First-principles data

| formula | symmetry | case | method | result |
|---|---|---|---|---|
| NbHf2LaO8 | #82 | - | TPSSh | theoretical energy gap 4.6 eV |
| GaAuO2 | #166 | at 5 GPa | DFT (LDA) | density of states within about 0.2 eV of the Fermi energy 0.061 states/eV per atom |